1. BMe3 adsorbed on bare monoclinic HfO2(-111), coverage 0.76 per nm², intact: r2SCAN+rVV10 shortest bond from adsorbate C to surface Hf 2.64 Å, shortest bond from adsorbate B to surface O 1.59 Å, largest change in B-C bond length on adsorption 0.073 Å, largest change in C-H bond length on adsorption 0.017 Å